formula, space group, system, method, remark, result
alpha-Pt₂Si, -, +2.4% equibiaxial strain in (100), PET-OMat-S (machine-learned potential), -, "energy relative to the unstrained cell 10.05 meV/atom; mean in-plane stress, positive in tension 4.238 GPa"
Ni₃PdPt₄Ga₄, "Cm, monoclinic", lattice fixed to that of Ni₃PdPt₄Sn₄, r2SCAN, -, mean distance to the nearest neighbour 2.496 Å; mean distance from the Ga site to its 9 nearest neighbours 2.722 Å
PbCdSe₂, "Pmmn, orthorhombic", lattice fixed to that of PbZnSe₂, HSE06, -, calculated smallest direct gap 1.149 eV
β-PbO₂, -, "+3% shear, axes [001] and [110]", PBEsol, -, energy relative to the unstrained cell 1.748 meV/atom; shear stress 1.313 GPa
CO₂, "P4₂/mnm, tetragonal", -, LDA, -, calculated smallest direct gap 7.046 eV
β-Mn-type Mo₃Al₂C, -, +1.6% axial strain along [111] at fixed cross-section, PET-MAD-S 1.6 (machine-learned potential), -, "energy relative to the unstrained cell 4.130 meV/atom; uniaxial stress, positive in tension 6.133 GPa"
MnPt₂Al, "Cmmm, orthorhombic", "(010) in-plane biaxial strain of +3%, no out-of-plane cell relaxation", r2SCAN, not the ground state, "mean in-plane stress, positive in tension 10.36 GPa"
Mg₃Y₄Ag, "P4/mmm, tetragonal", -1.5% equibiaxial strain in (110), PBEsol, -, "density of states within about 0.2 eV of the Fermi level 1.035 states/eV per atom; energy relative to the unstrained cell 3.991 meV/atom; mean in-plane stress, positive in tension -1.677 GPa"
Co4CuIn, F-43m, spins tetrahedral, r2SCAN, -, density of states within about 0.2 eV of the Fermi level 1.158 states/eV per atom; largest spin moment on one atom 1.425 μB
GaAl₂Bi₃, "P3m1, trigonal", lattice fixed to that of GaAl₂Sb₃, r2SCAN0, -, calculated smallest direct gap 0.998 eV
AuGaS₂, "I4̄2d, tetragonal", lattice fixed to that of AgGaS₂, HSE06, -, onset of strong absorption (10 per μm) 2.925 eV; reflectance at 589 nm 22.05 %; refractive index at 589 nm 2.752; extinction coefficient at 589 nm 0.211; refractive index at 193 nm 2.452; extinction coefficient at 193 nm 1.250
Zr₅CdPb₃, "P6₃/mcm, hexagonal", -, HSE06, -, density of states within about 0.4 eV of the Fermi level 0.587 states/eV per atom
C₁₂H₈AuN₅O₃, "C2, monoclinic", -, rVV10, -, lowest optical phonon at the zone centre (negative if imaginary) -27.90 cm⁻¹
W4IrPt3, Fmm2, -0.8% uniaxial strain along [010], BEEF-vdW, -, density of states within about 0.2 eV of the Fermi level 0.563 states/eV per atom
MgZn₄SSe₄, "I4̄m2, tetragonal", lattice fixed to that of CdZn₄SSe₄, PET-OMat-S (machine-learned potential), -, bulk modulus 50 GPa
C₁₃H₁₀N₄Te₅, "C2, monoclinic", +0.75% equibiaxial strain in (010), RS-DDH, -, calculated smallest direct gap 2.640 eV